Computed values

Li4MnNH3 in Pmmn, orthorhombic | r2SCAN+rVV10 | mass density 2.08 g cm⁻³ | cohesion energy 2.90 eV/atom | DOS at EF 0.063 per eV per atom